formula & system & theory & remark & ¹¹⁵In nuclear quadrupole coupling constant (C_Q) [MHz] & electric field gradient asymmetry parameter \\
\hline
a-In–Ga–Zn–O with cation ratio In:Ga:Zn = 2:1:2 & In atom (bonded to 6 O; 3.73 Å from the defect) at an O vacancy (charge +2; the missing O was bonded to 2 In and 2 Zn; nearest metals Zn at 1.8 Å, In at 2.3 Å, Zn at 2.9 Å, In at 2.9 Å and Zn at 3.2 Å) & r²SCAN & such values missed their lab check, which had only other elements; a learned potential made the glass & 223 & 0.45 \\